{"formula": "amorphous In-Ga-Zn oxide (In:Ga:Zn = 1:4:1)", "case": "O atom (bonded to 3 Ga; 2.88 Å from the defect) at an O vacancy (charge +2; the missing O was bonded to 1 In and 2 Ga; nearest metals Ga at 2.6 Å, In at 2.6 Å, Ga at 2.8 Å, Ga at 3.0 Å and Ga at 3.2 Å)", "xc": "r2SCAN", "remark": "not checked against measurements; a learned potential made the glass; without the cell's charged background, about 0.2 eV higher per unit of positive charge; with the core hole its sign may differ", "initial-state O 1s binding-energy shift (relative to its element's mean in the defect-free film) [eV]": 0.16, "initial-state O 1s binding-energy shift (relative to the same atom without the defect) [eV]": 0.52}
{"formula": "corundum (Al2O3)", "case": "W_i, spin magnetic moments of 1 and 0 μB in charge states +5 and +4, respectively", "xc": "HISS", "remark": "one charge is never the lowest (negative U); the same atoms are lower as another defect; it has rearranged away from the named sites; a lower electronic state was found; an unsure charge correction; one vibration describes it poorly; such barriers missed their lab check, and real ones can be far lower", "Marcus capture barrier (electron capture at charge +5) [eV]": 2.36, "classical capture barrier from the configuration-coordinate curves (hole capture at charge +4) [eV]": 0.55, "Marcus capture barrier (hole capture at charge +4) [eV]": 0.32}
{"formula": "cristobalite-like GeSe2", "sg": "I-42d, tetragonal", "case": "Mo_i", "xc": "r²SCAN+rVV10 with HSE06 band edges", "remark": "a lower state may be missing; a further charge may be stable", "highest stable charge [e]": 3, "lowest stable charge [e]": -3}
{"formula": "alpha-quartz GeO2", "sg": "P3121", "case": "Si on Ge's site next to Si on Ge's site, charge 0, C1 symmetry, atom: one of the defect's two Si, with 4 O as neighbours", "xc": "r2SCAN", "single-atom (Einstein) wavenumber (stiffest axis, with all other atoms held) [cm-1]": 684, "single-atom (Einstein) wavenumber (middle axis, with all other atoms held) [cm-1]": 662, "single-atom (Einstein) wavenumber (softest axis, with all other atoms held) [cm-1]": 646}
{"formula": "gas-phase dissociation Zr(tBu)(OMe)3 → Zr(OMe)3 + tBu", "xc": "r²SCAN-D4//ωB97X-D3(BJ)", "remark": "not checked against measurements", "bond dissociation energy at 0 K [eV]": 2.33}
{"formula": "Ru at the coincidence interface of Mo(110) with Ru(0001)", "case": "one solute atom per 1.05 nm², matched at 15:16 surface cells, rotated by 24.7°, Ru strained by 3% and 0.9%", "xc": "RPBE", "remark": "the same calculation in r2SCAN missed its lab check; an idealized interface, with no sites tried inside the Ru", "Rice-Wang change in the work of separation per solute atom (negative if embrittling) (solute on the Mo fracture surface) [eV]": -0.19}
{"formula": "dissociation of adsorbed CH3CH2I into adsorbed C2H5 and I on PF3-precovered Ru(0001) (2.9 PF3 per nm²)", "case": "periodic surface cell of 1.02 square nanometres", "xc": "rev-vdW-DF2", "remark": "this method missed its lab check on clean surfaces' barriers; any barrier to entering the layer is left out", "energy of the transition state relative to the gas-phase reactant [eV]": -1.12}
{"formula": "orthorhombic Hf1 O2", "sg": "Pca21, orthorhombic", "case": "C_O–F_O pair, charge +1, at a 3-fold site of O, C1 symmetry, local vibrational mode: the only one, an asymmetric Hf-C-Hf stretch", "xc": "r2SCAN", "remark": "its lab check passed, but had no case like this; the structure may be metastable in r2SCAN; may lie within the host's longitudinal optical band", "isotope shift of the harmonic wavenumber (¹³C in place of ¹²C at the defect's C) [cm-1]": -24.2}